DFT results

Formula  System  Theory  Remark  Permanent energy change of the relaxed substrate and any sputtered or scattered species at rest, referenced to the unbombarded substrate and free projectile [eV]
Cl/Si(100) at a coverage of 10.2 atoms/nm² (starting from the clean p(2×2) buckled-dimer surface)  one impact of a neutral 25 eV Ar atom, incident along the normal, aimed at a point 0.1 Å from the highest atom, which is Cl, on a line that passes 0.10 Å from Cl 1.0 Å above the top and 1.68 Å from Si at the top, slab at 0 K  RPBE on r2SCAN geometries  not checked against measurements; a longer run might end differently; one trajectory, not a mean  3.74